Computed values

GGA-PBEsol predicts that SrTiO$_{3}$ (perovskite, 4 f.u.) with 1 In-for-Ti and 1 Ta-for-Ti substitutions (lowest arrangement found, stress-free, space group P1) (remark: not checked against measurements) has a lowest Γ-point optical phonon frequency (20-atom cell, no LO-TO splitting) of 36 1/cm and a frequency of the highest zone-center optical mode (20 atoms per cell, no LO/TO splitting) of 824 1/cm. GGA-PBEsol predicts that a rutile TiO$_{2}$ supercell (16 formula units) with 1 N and 1 F substituting for O atoms (lowest arrangement found, stress-free, space group Fmm2) (remark: not checked against measurements) has a lowest Γ-point optical phonon frequency (48-atom cell, no LO-TO splitting) of 37 1/cm and a frequency of the highest zone-center optical mode (48 atoms per cell, no LO/TO splitting) of 880 1/cm. GGA-PBEsol gives perovskite BaTiO3 ((111) film at 0% biaxial strain, space group Cm) (remark: not checked against measurements; functionals give different space groups) a lowest Γ-point optical phonon frequency (20-atom cell, no LO-TO splitting) of 101 1/cm and a frequency of the highest zone-center optical mode (20 atoms per cell, no LO/TO splitting) of 768 1/cm. GGA-PBEsol predicts that B1 MgO with 1 substitutional Be on the Mg sublattice per 16-formula-unit supercell ((001) film clamped to the lattice of TiN, space group Cm) (remark: not checked against measurements) has a lowest Γ-point optical phonon frequency (32-atom cell, no LO-TO splitting) of 192 1/cm and a frequency of the highest zone-center optical mode (32 atoms per cell, no LO/TO splitting) of 687 1/cm. GGA-PBEsol gives yttrium-doped TiO$_{2}$ anatase (2 Y in place of titanium and 1 vacant oxygen site in 16 formula units) (lowest arrangement found, stress-free, space group P1) (remark: not checked against measurements; the anatase cell is probably only metastable) a lowest Γ-point optical phonon frequency (47-atom cell, no LO-TO splitting) of 58 1/cm and a frequency of the highest zone-center optical mode (47 atoms per cell, no LO/TO splitting) of 861 1/cm. GGA-PBEsol gives a superlattice of alternating rutile TiO$_{2}$ and GeO$_{2}$ layers in the (100) orientation (7 and 1 cation planes in turn, stress-free, space group P2/m) (remark: not checked against measurements) a lowest Γ-point optical phonon frequency (48-atom cell, no LO-TO splitting) of 51 1/cm and a frequency of the highest zone-center optical mode (48 atoms per cell, no LO/TO splitting) of 798 1/cm. GGA-PBEsol gives Ca$_{4}$Zr$_{3}$O$_{10}$ in the Ruddlesden-Popper structure (stress-free, space group P21/c) (remark: not checked against measurements; the Ruddlesden-Popper cell can't hold tilts that may lower it) a lowest Γ-point optical phonon frequency (34-atom cell, no LO-TO splitting) of 76 1/cm and a frequency of the highest zone-center optical mode (34 atoms per cell, no LO/TO splitting) of 748 1/cm. GGA-PBEsol gives a superlattice of alternating rutile TiO$_{2}$ and SiO$_{2}$ layers in the (001) orientation (2 and 2 cation planes in turn, stress-free, space group P21) (remark: not checked against measurements) a lowest Γ-point optical phonon frequency (12-atom cell, no LO-TO splitting) of 48 1/cm and a frequency of the highest zone-center optical mode (12 atoms per cell, no LO/TO splitting) of 856 1/cm. GGA-PBEsol predicts that Ruddlesden-Popper Sr4Ti3O10 with 2 La for Sr and 2 Al for Ti in 2 formula units (lowest arrangement found, stress-free, space group P1) (remark: not checked against measurements) has a lowest Γ-point optical phonon frequency (34-atom cell, no LO-TO splitting) of 39 1/cm and a frequency of the highest zone-center optical mode (34 atoms per cell, no LO/TO splitting) of 840 1/cm. GGA-PBEsol gives rutile TiO2 ((100) film strained 50% of the way to the lattice of IrO2, space group Pnn2) (remark: not checked against measurements; functionals give different space groups) a lowest Γ-point optical phonon frequency (24-atom cell, no LO-TO splitting) of 66 1/cm and a frequency of the highest zone-center optical mode (24 atoms per cell, no LO/TO splitting) of 810 1/cm. GGA-PBEsol gives perovskite-type SrTiO$_{3}$ in which barium replaces 1 of the strontium atoms in 4 formula units ((001) film clamped to the lattice of SrMoO3, space group Pmm2) (remark: not checked against measurements; for one orientation of the dopants; its symmetry isn't settled) a lowest Γ-point optical phonon frequency (20-atom cell, no LO-TO splitting) of 19 1/cm and a frequency of the highest zone-center optical mode (20 atoms per cell, no LO/TO splitting) of 809 1/cm. GGA-PBEsol gives a rutile TiO$_{2}$ supercell (8 formula units) containing 1 oxygen vacancy and 2 Al substituting for Ti (lowest arrangement found, (110) film at +2% biaxial strain, space group Cm) (remark: not checked against measurements) a lowest Γ-point optical phonon frequency (23-atom cell, no LO-TO splitting) of 35 1/cm and a frequency of the highest zone-center optical mode (23 atoms per cell, no LO/TO splitting) of 845 1/cm. GGA-PBEsol predicts that an anatase cell of 8 TiO$_{2}$ units in which dysprosium replaces 1 of the titanium atoms and fluorine replaces 1 of the oxygen atoms (lowest arrangement found, stress-free, space group Cm) (remark: not checked against measurements; the anatase cell is probably only metastable) has a lowest Γ-point optical phonon frequency (24-atom cell, no LO-TO splitting) of 36 1/cm and a frequency of the highest zone-center optical mode (24 atoms per cell, no LO/TO splitting) of 812 1/cm. GGA-PBEsol predicts that a rutile TiO$_{2}$ supercell (8 formula units) with 2 Sc and 2 Sb substituting for Ti atoms (lowest arrangement found, stress-free, space group C2/m) (remark: not checked against measurements) has a lowest Γ-point optical phonon frequency (24-atom cell, no LO-TO splitting) of 98 1/cm and a frequency of the highest zone-center optical mode (24 atoms per cell, no LO/TO splitting) of 777 1/cm. GGA-PBEsol predicts that perovskite SrTiO3 ((001) film clamped to the lattice of SrRuO3, space group Cc) (remark: not checked against measurements; its symmetry isn't settled) has a lowest Γ-point optical phonon frequency (20-atom cell, no LO-TO splitting) of 20 1/cm and a frequency of the highest zone-center optical mode (20 atoms per cell, no LO/TO splitting) of 821 1/cm. GGA-PBEsol predicts that TiO$_{2}$ in its rutile form ((111) film strained 25% of the way to the lattice of MoO2, space group C2/c) (remark: not checked against measurements) has a lowest Γ-point optical phonon frequency (24-atom cell, no LO-TO splitting) of 34 1/cm and a frequency of the highest zone-center optical mode (24 atoms per cell, no LO/TO splitting) of 787 1/cm. GGA-PBEsol gives perovskite SrTiO3 with 1 Ta for Ti and 1 N for O in 4 formula units (lowest arrangement found, stress-free, space group P4) (remark: not checked against measurements) a lowest Γ-point optical phonon frequency (20-atom cell, no LO-TO splitting) of 64 1/cm and a frequency of the highest zone-center optical mode (20 atoms per cell, no LO/TO splitting) of 895 1/cm. GGA-PBEsol predicts that anatase-type TiO$_{2}$ with Si occupying 1 of the Ti sites in 8 formula units ((101) film at -2% biaxial strain, space group Cm) (remark: not checked against measurements) has a lowest Γ-point optical phonon frequency (24-atom cell, no LO-TO splitting) of 65 1/cm and a frequency of the highest zone-center optical mode (24 atoms per cell, no LO/TO splitting) of 852 1/cm. GGA-PBEsol predicts that perovskite NdInO3 (stress-free, space group Pnma) (remark: not checked against measurements) has a lowest Γ-point optical phonon frequency (20-atom cell, no LO-TO splitting) of 56 1/cm and a frequency of the highest zone-center optical mode (20 atoms per cell, no LO/TO splitting) of 594 1/cm. GGA-PBEsol gives B/Ta co-substituted anatase TiO$_{2}$ with 1 B and 1 Ta on the Ti sublattice per 8 f.u. (lowest arrangement found, stress-free, space group P1) (remark: not checked against measurements) a lowest Γ-point optical phonon frequency (24-atom cell, no LO-TO splitting) of 56 1/cm and a frequency of the highest zone-center optical mode (24 atoms per cell, no LO/TO splitting) of 1269 1/cm. GGA-PBEsol predicts that perovskite SrTiO3 with 2 Al for Ti and 1 O vacancy in 8 formula units (lowest arrangement found, stress-free, space group Amm2) (remark: not checked against measurements) has a lowest Γ-point optical phonon frequency (39-atom cell, no LO-TO splitting) of 24 1/cm and a frequency of the highest zone-center optical mode (39 atoms per cell, no LO/TO splitting) of 898 1/cm. GGA-PBEsol gives an anatase cell of 8 TiO$_{2}$ units in which tantalum replaces 1 of the titanium atoms and nitrogen replaces 1 of the oxygen atoms (lowest arrangement found, stress-free, space group Cm) (remark: not checked against measurements) a lowest Γ-point optical phonon frequency (24-atom cell, no LO-TO splitting) of 57 1/cm and a frequency of the highest zone-center optical mode (24 atoms per cell, no LO/TO splitting) of 921 1/cm. GGA-PBEsol gives perovskite NaTaO3 ((001) film at +1% biaxial strain, space group P21/m) (remark: not checked against measurements) a lowest Γ-point optical phonon frequency (20-atom cell, no LO-TO splitting) of 29 1/cm and a frequency of the highest zone-center optical mode (20 atoms per cell, no LO/TO splitting) of 930 1/cm. GGA-PBEsol predicts that anatase TiO2 with 1 Ce for Ti in 8 formula units (stress-free, space group Cm) (remark: not checked against measurements; functionals give different space groups) has a lowest Γ-point optical phonon frequency (24-atom cell, no LO-TO splitting) of 25 1/cm and a frequency of the highest zone-center optical mode (24 atoms per cell, no LO/TO splitting) of 831 1/cm.